We ran HSE06 on Mn2FePtNi2(110) (space group P4mm) (7.7 Å film) (remark: doubtful: the run may have ended in a false, metastable or unconverged electronic or spin state) and found that its work function Φ is 4.26 eV. When Rb2ReCl6 (space group Fm-3m) is calculated with LDA (VWN) (remark: not the ground state), the net magnetization is 0.33 μB per atom. When Bi at the Ca position in Ca2B2SiO7 (space group P-421m) (1 in 8) is calculated with HSE06 (remark: doubtful), the maximum local spin moment is 0.218 μ_B. When neutral I on the Cl site in NbCl2I2 (space group Immm) (40-atom cell) is calculated with DD-r2SCANH, the calculated widest DOS gap near the Fermi level EF is 2.254 eV and the calculated energy gap between occupied and unoccupied states is 2.254 eV. When As at the C position in Sc4C3 (space group I-43d) (1 in 12) is calculated with r2SCAN, the ΔE_sub is 0.06 eV. When a neutral Si monovacancy in CeRuSiH (space group P4/nmm) (32-atom cell, from the pure elements) is calculated with SevenNet-l3i5 (machine-learned potential), the formation energy E_f is 3.38 eV. When the (010) surface of PtPdSi2 (space group Pmc21) (6.0 Å film) is calculated with PBEsol, the work function Φ is 4.93 eV. We ran r2SCAN on SrCF(010) (space group C2/m) (6.1 Å film) and found that its surface energy is 0.73 J/m². We ran PET-MAD-S 1.6 (machine-learned potential) on the (11-20) surface of YScCu2Ga2 (space group P-3m1) (6.4 Å film) and found that its surface energy is 1.67 J/m². We ran PBEsol on Ir5Pt(110) (space group P4/mmm) (5.8 Å film) and found that its N(E) within ~0.2 eV of EF is 1.338 states/eV per atom. When Zr at the vanadium position in V2SiO5 (space group I41/amd) (1 in 8) is calculated with TPSSh (remark: doubtful: the moment doesn't fit the electron count, so bands are partly filled on this k-mesh), the calculated widest DOS gap near the Fermi level EF is 0.649 eV, the calculated energy gap between occupied and unoccupied states is 0.000 eV, the total magnetization of the cell is 14.75 μ_B and the maximum local spin moment is 2.001 μ_B. We ran PBEsol on the (001) surface of NaO4I (space group C2/c) (11.7 Å film) and found that its E_vac − E_VBM is 8.22 eV. We ran PBEsol on Mo at the Fe position (next to 4 Fe and 8 Ni) in Fe3Ni5 (space group Cmmm) (1 in 12) (remark: doubtful) and found that its ΔE_sub is 0.49 eV. We ran HSE06 on Bi at the Te position in Ga2S2Te (space group I41md) (1 in 8) and found that its cell parameter a is 7.171 Å, its unit-cell parameter c is 10.27 Å, its ⟨dNN⟩ (dopant site, 2-fold coordination) is 2.712 Å and its ΔV_atom/V_atom is 0.135 %. We ran PBEsol on Bi substituting for Nb in NbVO5 (space group Pnma) (1 in 4) and found that its ΔE_sub is 7.40 eV. When CuHgInTe3 (space group Cm) is calculated with PBEsol, the isotropic shear modulus μ (Hill approximation) is 18.01 GPa, the E_VRH is 47.96 GPa, the Poisson's ratio (Hill) is 0.331, the vL (polycrystal) is 3.247 km s⁻¹, the isotropic aggregate VS is 1.631 km s⁻¹ and the Debye characteristic temperature from elastic data is 173.1 K. When Sr4AgAu3Bi4 (space group P-43m) is calculated with BLYP (remark: doubtful), the N(E) within ~0.4 eV of EF is 0.185 states/eV per atom. We ran r2SCAN-L on a neutral Ba monovacancy (site 2 of 2) in Ba3Fe2SnO9 (space group P4/mmm) (30-atom cell, from the pure elements) (remark: doubtful: it includes the strain energy of another functional's geometry) and found that its formation energy E_f is 8.92 eV. We ran PBEsol on V3Ga2(100) (space group P4/mbm) (13.0 Å film) and found that its surface energy is 2.61 J/m². We ran LDA on Ga at the B position in TiB (space group Pnma) (6.25% Ga) and found that its N(E) within ~0.4 eV of EF is 0.557 states/eV per atom. We ran HSE06 on Cu2HfSe2Te (space group C2/m) and found that its separation of the closest pair of atoms is 2.441 Å. When MgLa2SiO6(100) (space group I4/m) (5.4 Å film) is calculated with HSE06, the surface energy is 1.04 J/m². When a (100) surface slab of La2IrGe (about 11 Å thick (on the ordered crystal's own axes), with Sc for the outermost La) is calculated with r2SCAN, the N(E) within ~0.2 eV of EF is 0.923 states/eV per atom. When P at the S position in Ti3AgS6 (space group P-31c) (1 in 24) is calculated with r2SCAN, the ΔE_sub is 1.57 eV. When B1 TmSb(001) (12.2 Å film) is calculated with PBEsol, the N(E) within ~0.2 eV of EF is 5.026 states/eV per atom, the spin polarisation of the electronic states near the Fermi level is -86.02 % and the maximum local spin moment is 1.467 μ_B. When Ni at the Fe position in Fe3Al2Ge (space group P63/mmc) (1 in 18) is calculated with r2SCAN+rVV10 (remark: doubtful: it includes the strain energy of another functional's geometry), the ΔE_sub is -0.25 eV. We ran LDA on the (10-10) surface of TiPd7Cu4 (space group P-3m1) (7.4 Å film) and found that its work function Φ is 5.25 eV. We ran SCAN+rVV10 on the (100) surface of LuAgTe2 (space group P-421m) (13.7 Å film) and found that its E_vac − E_VBM is 5.58 eV. When IrRhCuSi (space group F-43m) is calculated with r2SCAN+SOC (remark: doubtful: the average over energy may be far from the value at the Fermi level itself, and can even change the other way), the N(E) within ~0.4 eV of EF is 0.403 states/eV per atom. We ran PET-OMat-S (machine-learned potential) on HfTiAsP (space group P-6m2) and found that its isotropic shear modulus μ (Hill approximation) is 85.07 GPa, its E_VRH is 209.8 GPa, its elastic stiffness c11 is 211.0 GPa, its elastic stiffness c12 is 75.10 GPa, its elastic stiffness c13 is 94.18 GPa and its elastic stiffness c33 is 234.9 GPa. When a neutral Pd monovacancy (12-fold site) in Pd7AgSe2 (space group I4/mmm) (30-atom cell, from the pure elements) is calculated with r2SCAN+D3(BJ)-ATM (remark: doubtful: it includes the strain energy of another functional's geometry), the formation energy E_f is 1.47 eV. We ran r2SCAN on Mg2NiO3(11-20) (space group P-3m1) (8.9 Å film) and found that its maximum local spin moment is 1.666 μ_B.